Simulation summary

1. Mg2BiSbO6 (R-3): r2SCAN+D3(BJ) calculated smallest direct gap 3.257 eV
2. GaPO2S2 (P1): MS2 calculated smallest direct gap 3.935 eV